DFT results

r2SCAN gives RbAl$_2$PS$_6$ (space group I422) a volume of 29 A^3/atom.